Computed values

structurally reorganized variant of NH2- and NH-bearing amorphous Si3N4, one impact of a neutral 25 eV O atom, incidence along the surface normal, lateral distance 1.12 Å to the N atom 4.2 Å below the top and 0.41 Å to the Si atom 5.2 Å below the top, slab temperature 0 K, at peak projectile force; r2SCAN (remark: not checked against measurements; one trajectory, not a mean; a learned potential made the glass); PE vs. resting slab + distant projectile: 11.46 eV